DFT results

When Ba2CaSrTaNbO9 (P3m1) is calculated with r²SCAN (remark: doubtful: the cell and its end members may not have kept one structure), the Ba3SrTaNbO9–Ca3SrTaNbO9 mixing energy (P3m1 endmembers as reference) is 17.4 meV/atom.